Formula	Symmetry	Case	Method	Result
BiAlTeO6	P312	-	perturbation theory (r2SCAN)	electronic permittivity, as AMSET was given it 4.4
Hf₃O	R3̄c, no. 167	(0001) facet	DFT (r2SCAN)	work function 4.3 eV
Zr₂Cd₃	I4/mmm, no. 139	-	DFT (r2SCAN)	density 7.97 g/cm³; energy above competing phases 36 meV/atom; cohesive energy 3.03 eV/atom; states at Fermi level 0.61 per eV per atom
V₃Zn	Pm3̄n, no. 223	(211) facet	DFT (PBEsol)	surface energy 2.4 J/m2